Within DFT-r2SCAN, YRh2Zn3 (Cmmm, no. 65) is found to have a ΔE_f of -0.57 eV/atom.
Within r²SCAN+rVV10, BaZnSb2 (P4/nmm, no. 129) is found to have a spectral bandwidth of optical hyperbolicity of 1.13 eV, a C* of 16, a CIE L* of 63, a CIELAB red–green component of 2, a CIE b* of -16 and a lowest of the three principal plasma energies of 0.74 eV.